compound & space group & method & total magnetic moment per atom [Bohr magnetons per atom] \\
\hline
Cu₂ZnB₂S₅ & P2₁ & r²SCAN & 0.00 \\